{"formula": "zinc blende GaAs", "case": "Ga-site Ag (AgGa)", "xc": "HSE", "dNN(Ag–As) at q = 0 [angstrom]": 2.50, "Ag off-site displacement, q = 0 [angstrom]": 0.02}